DFT results

Crystal; Symmetry; System; Functional; Real part of the refractive index at 589 nm from HSE06 bands (provided the direct gap exceeds the photon energy); Δn at 589 nm (HSE06 bands, for hν < direct E_g)
orthorhombic WMg3N4; Pmn2_1; wavelength: 589; HSE06 with independent particles, at 589 nm; 2.23; 0.032